Computed values

## monoclinic ZrO2 (P21/c), Ga-vacancy pair (Ga_Zr–V_O), charge -2, spin 1/2, on the O site with 3 Zr at a mean 2.09 Å, about C1 symmetry, nucleus: Zr with 7 O at 2.05 to 2.28 Å, 3.38 Å from the atom with the most spin
DD-PBE0 on HSE06 geometries results
remark: hardly checked against measurements for such a metal; the orbital term is left out, and may be large; the isotropic part lacks core polarization
⁹¹Zr dipolar hyperfine term T (A∥ = a_iso + 2T): -1.53 MHz